With PBEsol, we obtain for a single Mo adatom on Cu(111) with Cr in a quarter of its top layer (remark: not checked against measurements; the search for paths was incomplete; a saddle lies slightly off the traced path; a lower route may have been missed; functionals disagree on its spin; the added element's arrangement is assumed) a lowest hopping diffusion barrier of 1.346 eV and an adatom–substrate atom exchange barrier of 1.410 eV.